DFT results

- Y3GaSe6 [Cmc2_1]: r2SCAN+rVV10 distance to the next valence band 0.12 eV
- Ca3P2F [C2/c]: r2SCAN distance to the next valence band 0.00 eV
- La2Zr2O5Se2 [I4/mmm]: r2SCAN distance to the next valence band 0.00 eV
- Cs4TlF5 [I4]: r2SCAN distance to the next valence band 1.14 eV